According to DLPNO-CCSD(T)/CBS//B3LYP-D4 plus ωB97M-V/SMD solvation, the aqueous reaction [BF3(OSiH3)]⁻ + H2O → [BF3(OH)]⁻ + SiH3(OH) (undissociated molecules at 1 mol/L in pure water, no explicit solvent) (remark: checked against only a few measurements) has a Gibbs energy of reaction at 25 °C of 3.3 kJ/mol.
At the r2SCAN-D4/SMD//B3LYP-D4 level, the aqueous reaction C2H8O2Si2 (SMILES C[Si]1(C)O[SiH2]O1) + H3PO4 → Si(CH3)2(OSiH2OH)(OP(O)(OH)2) (purely implicit solvation in pure water, undissociated molecules at 1 M) (remark: checked against only a few measurements) shows a Gibbs energy of reaction at 25 °C of -90.2 kJ/mol.